Simulation summary

Compound	Symmetry	Method	Remark	Surface energy per unit area [J m⁻²]
monoclinic NaSiSe2(001) surface	P2/c, No. 13	r2SCAN+rVV10	-	0.48
orthorhombic CaPd9Hg2(111) surface	Fmmm, No. 69	r2SCAN meta-GGA	-	1.29
hexagonal ScAlHf2N2(10-11) surface	P63/mmc, No. 194	r2SCAN meta-GGA	-	1.83
trigonal K2Hf6P3Te6(0001) surface	P-31m, No. 162	r2SCAN+rVV10	-	0.39
orthorhombic LaWN3(111) surface	Pna21, No. 33	r2SCAN meta-GGA	-	1.50
triclinic Bi3VO7(010) surface	P-1, No. 2	r2SCAN meta-GGA	perhaps lowered by a distortion	0.41
triclinic Cs2W2O7(111) surface	P-1, No. 2	r2SCAN meta-GGA	-	0.16
orthorhombic VOsB4(010) surface	Pmma, No. 51	r2SCAN meta-GGA	-	3.28